formula; case; method; remark; result
Rh(CO) on Al/Rh-terminated RhAl(110) at an initial Al adatom coverage of 11.9 × 10¹⁴ cm⁻²; 1.01 nm² cell; rev-vdW-DF2; -; "shortest adsorbate-to-substrate Rh–Al bond distance 2.66 Å; intramolecular Rh–C bond length of the adsorbed species 1.87 Å; intramolecular C–O bond length of the adsorbed species 1.16 Å"
one adsorbed Pt atom at a close-packed step edge of Pt(100); -; DFT (PBEsol); the same calculation in r2SCAN+rVV10 missed its lab check on metal adatoms; adatom adsorption energy at the lower step edge, referenced to the isolated atom (negative if bound) -6.018 eV